With DFT (r2SCAN), we obtain for a (001)-oriented surface of Th3As5S (C2/m) (remark: on (001), with the saddle 0.10 eV below the gas) a ΔE‡_diss from H2O(g) (r²SCAN) of 0.00 eV.
With DFT (r2SCAN), we obtain for Hf3TiN4 (R-3m) a degree of elongation of the equilibrium particle shape of 1, a particle flatness (Wulff model) of 1.01, a dominant facet family's share of the equilibrium crystal shape (ECS) area of 93 %, a Wulff-averaged surface energy of 1.61 J/m^2, a formation energy at a particle size of 5 nm of -1.717 eV atom⁻¹ and a Wadell sphericity of the Wulff polyhedron of 0.82.
With r2SCAN+rVV10, we obtain for Zr2Be17 (R-3m) a formation energy per atom of -0.26 eV atom⁻¹.
Calculations on ZrTa2 (I4/mmm) with DFT (r2SCAN) yield a shear modulus of 51 GPa and a modulus of elasticity in tension of 136 GPa.